Computed values

Compound & Functional & Remark & Bond dissociation energy at 0 K [eV] \\
\hline
TaCl$_{3}$ + Br channel of gas-phase TaCl$_{3}$Br dissociation & CCSD(T)//ωB97X-D3(BJ) & not checked against measurements; a ground state's spin is unsure & 3.60 \\